* rutile GeO2, (001) biaxial strain, ε = -3%: GGA-PBE hole effective mass mh* harmonically averaged over directions 1.242 m0, energy relative to the unstrained structure 19.68 meV per atom, average in-plane stress (tensile positive) -11.11 GPa
* AlGa5P4As2 (space group P3m1, trigonal), under uniaxial strain of -1.6% in the [11-20] direction: GGA-PBEsol (remark: doubtful: the gap is so narrow that the bands may be inverted) hole effective mass mh* harmonically averaged over directions 0.188 m0